Compound  Space group  Case  Theory  Remark  Result
Mo1 S1 Se1  #187  sheared by +6.75% between the [11-20] and [1-100] axes  PBE+rVV10L  doubtful  hole effective mass (harmonic mean over directions) 0.897 mₑ
Al2 Ga1 In1 P4  #6  -  DFT (PBE)  -  cell length a 6.878 Å; unit-cell edge length b 3.970 Å; c 6.889 Å; ρ 3.395 g/cm3; mean nearest-neighbour distance 2.403 Å; angle between the a and c axes of the conventional cell 109.5 degrees
Cu1 H2 Na1 S2  #5  -  r2SCAN meta-GGA  -  electron effective mass 0.63 mₑ
Al1 Ga2 P3  #9  [001] axis strained by +2.25%, remaining dimensions unchanged  HSE06@PBE  -  calculated Eg^dir 2.739 eV
ordered InP0.25Sb0.75  #156  -0.8% (0001) biaxial strain  vdW-DF2  -  V/N 37.2 A^3/atom
Fe1 Ni1 O2  #123  -2.25% (001) biaxial strain, out-of-plane dimension fixed  DFT (PBEsol)  -  mean density of states in a window of roughly ±0.2 eV centred on EF 1.024 states/eV per atom; average Fermi velocity 2.088 10⁵ m/s; degree of spin polarisation around EF -47.66 %; max. atomic spin moment ms 3.682 Bohr magnetons; E(ε) − E(0) 13.64 meV atom⁻¹; average in-plane stress (σxx + σyy)/2 (tensile > 0) -10.57 GPa
Al1 Mg1 Si1  #129  at the lattice parameters of NaAlSi  DFT (PBE)  -  mean density of states in a window of roughly ±0.2 eV centred on EF 0.380 states/eV per atom
Bi1 In4 P2 Sb1  #160  -  MACE-MPA-0 (machine-learned potential)  -  bulk modulus K 45 GPa
Ag3Cu2Cl5  C2/m  -3% biaxial strain in the (010) plane  DFT (PBEsol)  -  E(ε) − E(0) 5.409 meV atom⁻¹
Co1 O6 Re1 Sr2  #87  -  r2SCAN meta-GGA  -  max. atomic spin moment ms 2.520 Bohr magnetons
Fe2 Li1 O4 Sc1  #123  -  DFT (PBE)  -  ρ 4.616 g/cm3; mean nearest-neighbour distance 2.004 Å; cell length a 3.759 Å; c 5.793 Å; mean bond length between the Li site and its 8 nearest neighbours 2.415 Å
Br1 N1 Pd2  #77  -  PET-MAD-S 1.6 (machine-learned potential)  -  heat of formation 0.35 eV/atom